Crystal  System  Method  Remark  Result  lab value
(0001) surface of LaF₃  ligand transfer F* + HfCl4 → Cl* + HfFCl3, which hands Cl to a top La atom (originally bonded to 9 F), 1.33 nm² cell  r2SCAN+rVV10  -  interatomic Cl-La distance in the activated complex (bond made by the reaction) 2.79 Å; interatomic Hf-F distance in the activated complex (bond made by the reaction) 2.09 Å; Hf-Cl separation at the saddle point (bond broken in the reaction) 2.89 Å; F-La separation at the saddle point (bond broken in the reaction) 3.59 Å; lower-bound estimate of the imaginary harmonic frequency at the transition state 50 cm^-1  -
zincblende carborundum  Fe_Si, net spin 4 μB at charge 0 and 5 μB at charge -1  DD-r2SCAN  -  (0/-) charge transition level above the VBM 1.12 eV; (0/-) charge transition level below the CBM 1.49 eV  -
6-layer WS₂ (AbA/CaC/BcB/CaC/AbA/BcB stacking)  sites lettered from the bottom, anions in capitals  r2SCAN+rVV10  not checked against measurements  ΔV (electrostatic potential averaged over atomic sites, layer 5 − layer 4, counted from the bottom) -55.3 mV; electron transfer into layer 5 from the underlying layer 4 1.69 ×10¹² cm⁻²; ΔV (electrostatic potential averaged over atomic sites, layer 6 − layer 5, counted from the bottom) -60.4 mV; electron transfer into layer 6 from the underlying layer 5 1.70 ×10¹² cm⁻²  -
OH-terminated amorphous SiO₂ (4.1 OH nm⁻²)  band of the symmetric C-H stretch of CH3 bonded to Si (2 modes per cell) at the reacting site after the step O-H* + SiMe3(OEt) → O-SiMe2(OEt)* + CH4, 1.5 nm² cell  r2SCAN+rVV10  not checked against measurements; one small patch, and a learned potential made the glass; the product may have lower forms  per-cell infrared absorption intensity for light polarized normal to the surface 0.8 km/mol  -
p(2×2)-O/Pt(111) (0.25 ML, fcc hollow)  C atom (in C9H9O3Ru; bonded to 3 H and C) of the adsorbed product of the step Ru(dmbd)(CO)3 → C9H9O3Ru* + H* (Ru(dmbd)(CO)3 dissociates at a C-H bond of one of the diene's methyls; dmbd = 2,3-dimethylbutadiene), coverage 0.94 per nm²  r2SCAN ΔSCF on r2SCAN+rVV10 geometries  its lab check passed, but had no case like this; the program warned about the relaxation's electronic state; the product may have lower forms  C 1s binding energy (referenced to the Fermi level, calibrated to one measured line) 284.20 eV  -
zinc monoxide (ZnO)  As_O, net spin 1 μB at charge 0 and 0 μB at charge -1  HSE06 hybrid DFT  -  (0/-) charge transition level above the VBM 1.97 eV; (0/-) charge transition level below the CBM 0.57 eV  ZnO (P63mc): defect level above the valence band = 0.12 eV (for As, acceptor, activation energy), defect level above the valence band = 180 meV (for As, acceptor, from temperature dependence of photoluminescence)
elementary step CH₃CCH* + * → CH₃CC* + H* on Ni₂Al₃(101̄1) with Al termination  -  rev-vdW-DF2  not checked against measurements  reaction energy at infinite separation of the adsorbed species 0.48 eV  -
solid Cu3(C9H24N3Si2)2(hmds) (C9H24N3Si2 has SMILES CN(C)C(=N[Si](C)(C)C)[N-][Si](C)(C)C)  molecular crystal, space group C2/c, 2 formula units per primitive cell  rev-vdW-DF2  this method missed its lab check on differences between like compounds; this functional's sublimation energies depend on the pseudopotentials  static sublimation energy without vibrational contributions 174.8 kJ mol⁻¹; ΔH_subl at T = 298 K 172.8 kJ mol⁻¹; cohesive energy of the crystal relative to unrelaxed molecules 182.4 kJ mol⁻¹; ΔE_relax (isolated molecule, crystal geometry → optimized geometry) -7.6 kJ mol⁻¹  -
indium monophosphide (InP)  Mo_In, net spin 2 μB at charge +1 and 1 μB at charge 0  r2SCAN meta-GGA  such values missed their lab check  free-to-bound emission linewidth at 0 K (hole capture in charge state 0) 0.11 eV  -
m-hafnium dioxide  Nb_Hf–In_Hf, charge +1, spin 1/2, about C1 symmetry, nucleus: Hf with 7 O at 2.04 to 2.20 Å, 2.14 Å from the atom with the most spin  r2SCAN on HSE06 geometries  -  local spin population from Voronoi analysis -0.015 electrons  -
vacuum-separated Hf₀.₅Zr₀.₅O₂ (011) slab containing 4 cation planes and constructed from the non-centrosymmetric orthorhombic structure (space group Pca2_1)  polar axis c, Hf and Zr in alternate planes, with 1 × (F⁻ added on the positive face and O replaced by F on the negative face) per 37 Å² cell  HSE06 on r2SCAN+rVV10 geometries  not checked against measurements; the bare film is only metastable  energy change relative to the clean slab per surface charge pair added, with HF uptake and H₂O release (negative if favourable) -4.107 eV; IE shift vs. bare film (from bulk Ev, avg. of both faces) 1.16 eV  -
freestanding anatase (I41/amd) TiO₂ (101) slab with 4 cation layers  2×1 cell, with 1 × (O replaced by 2 Cl) on each face per 39 Å² cell  one-shot HSE06 on r2SCAN+rVV10 orbitals and geometries  this method missed its lab check; the k-mesh can miss a band edge  ionisation energy from the bulk band edge (mean of both faces) 9.50 eV  -